First-principles data

crystal, space group, experiment, theory, enthalpy of formation [eV per atom]
L12 Cu₃Zn, -, Cu3Zn (phase not stated): formation enthalpy -0.0781 eV/atom (298 K), r²SCAN, -0.1
RbMgAcCl₆, No. 163, -, r2SCAN+rVV10, -2.5